Simulation summary

Calculations on an ordinary Si-O bond near the interface of SiO$_2$ with Si(001) (0.7 Å into the amorphous SiO2 from interface 1, total charge 0, reaction: among the atoms of Si-O + HCl, a step that breaks Cl-H and forms Si-Cl and O-H) with HISS (remark: one path at one site in one model; a more direct path may be much lower; not checked against measurements) yield a ΔE‡ (forward) of 1.75 eV and a reverse energy barrier of 0.19 eV.
Calculations on an O vacancy near the interface of Al2O3 on As-terminated In0.5Ga0.5As(001) (5.2 Å into the amorphous Al2O3 from interface 1, the upper As-terminated (001) face of In0.5Ga0.5As against Al2O3, total charge 0, reaction: the O vacancy + H2 → 2 H on its cations) with RPBE (remark: one path at one site in one model; not checked against measurements) yield a ΔE‡ (forward) of 0.44 eV, a reverse energy barrier of 1.52 eV and an E$_{FS}$ − E$_{IS}$ of -1.09 eV.